Simulation summary

CsF3Fe [No. 65]; r²SCAN+U; mean Cs Bader volume: 28.0 Å³; mean Fe Bader volume: 9.9 Å³; mean F Bader volume: 13.3 Å³
Ag4In2La [No. 139]; r2SCAN; mean La Bader volume: 23.0 Å³; mean Ag Bader volume: 21.3 Å³; mean In Bader volume: 20.6 Å³
Mg4Pd4Sc3 [No. 71]; r2SCAN; mean Sc Bader volume: 12.3 Å³; mean Mg Bader volume: 7.8 Å³; mean Pd Bader volume: 35.4 Å³
Cl5LiRbY [No. 15]; r²SCAN+rVV10; mean Rb Bader volume: 28.9 Å³; mean Li Bader volume: 3.8 Å³; mean Y Bader volume: 13.8 Å³; mean Cl Bader volume: 36.4 Å³
BiInZn [No. 216]; r²SCAN+rVV10; mean Zn Bader volume: 17.8 Å³; mean In Bader volume: 26.6 Å³; mean Bi Bader volume: 34.0 Å³
Ba2InSbTe5 [No. 36]; r²SCAN+rVV10; mean Ba Bader volume: 28.7 Å³; mean In Bader volume: 23.4 Å³; mean Sb Bader volume: 26.0 Å³; mean Te Bader volume: 44.0 Å³
BrClH2O2V2 [No. 156]; r²SCAN+U+rVV10; mean V Bader volume: 11.2 Å³; mean O Bader volume: 15.3 Å³; mean H Bader volume: 2.3 Å³; mean Br Bader volume: 27.5 Å³; mean Cl Bader volume: 24.5 Å³
AgCa2Cs3F9 [No. 12]; r2SCAN; mean Cs Bader volume: 32.2 Å³; mean Ag Bader volume: 14.8 Å³; mean Ca Bader volume: 11.5 Å³; mean F Bader volume: 15.4 Å³
Co2MgP [No. 62]; r2SCAN; mean Mg Bader volume: 5.3 Å³; mean Co Bader volume: 14.1 Å³; mean P Bader volume: 16.4 Å³
InNb4Se4Te4 [No. 160]; r²SCAN+rVV10; mean In Bader volume: 22.8 Å³; mean Nb Bader volume: 15.2 Å³; mean Te Bader volume: 34.0 Å³; mean Se Bader volume: 30.9 Å³
C6H16Cl2N2O3 [P21]; r²SCAN+rVV10; mean C Bader volume: 7.1 Å³; mean H Bader volume: 4.6 Å³; mean O Bader volume: 18.2 Å³; mean N Bader volume: 12.9 Å³; mean Cl Bader volume: 35.4 Å³
NiAu2ScO6 [C2/c]; r²SCAN+U; mean Ni Bader volume: 10.3 Å³; mean Au Bader volume: 16.1 Å³; mean Sc Bader volume: 8.6 Å³; mean O Bader volume: 12.2 Å³
OSe2Y2 [No. 62]; r2SCAN; mean Y Bader volume: 14.4 Å³; mean O Bader volume: 13.3 Å³; mean Se Bader volume: 34.0 Å³
Al2Ba2Zn [No. 71]; r2SCAN; mean Ba Bader volume: 33.1 Å³; mean Zn Bader volume: 33.8 Å³; mean Al Bader volume: 30.9 Å³
B2K4O5 [No. 15]; r2SCAN; mean K Bader volume: 18.9 Å³; mean B Bader volume: 1.8 Å³; mean O Bader volume: 17.7 Å³
BrCl3CsRe [No. 40]; r²SCAN+rVV10; mean Cs Bader volume: 37.4 Å³; mean Re Bader volume: 13.7 Å³; mean Br Bader volume: 31.3 Å³; mean Cl Bader volume: 29.6 Å³
AsK2O4Rb [No. 121]; r2SCAN; mean Rb Bader volume: 27.9 Å³; mean K Bader volume: 20.5 Å³; mean As Bader volume: 8.3 Å³; mean O Bader volume: 19.2 Å³
Ba3Sn2P4 [P21/c]; r²SCAN+rVV10; mean Ba Bader volume: 28.5 Å³; mean Sn Bader volume: 24.8 Å³; mean P Bader volume: 35.6 Å³
CrMg14O16V [No. 123]; r²SCAN+U; mean Mg Bader volume: 4.5 Å³; mean Cr Bader volume: 9.3 Å³; mean V Bader volume: 9.3 Å³; mean O Bader volume: 13.8 Å³
C18H28N2O9 [No. 5]; r²SCAN+rVV10; mean C Bader volume: 10.0 Å³; mean H Bader volume: 4.7 Å³; mean O Bader volume: 16.2 Å³; mean N Bader volume: 11.6 Å³
Pt2Se3Te [No. 12]; r²SCAN+rVV10; mean Pt Bader volume: 18.4 Å³; mean Te Bader volume: 28.9 Å³; mean Se Bader volume: 26.6 Å³
CaCoGa2 [No. 63]; r2SCAN; mean Ca Bader volume: 14.1 Å³; mean Co Bader volume: 17.0 Å³; mean Ga Bader volume: 20.7 Å³
ternary skutterudite Co2Ge3Se3; r2SCAN; mean Co Bader volume: 11.9 Å³; mean Ge Bader volume: 17.1 Å³; mean Se Bader volume: 22.4 Å³
Cu4Si2Y3 [No. 189]; r2SCAN; mean Y Bader volume: 15.1 Å³; mean Cu Bader volume: 17.1 Å³; mean Si Bader volume: 23.7 Å³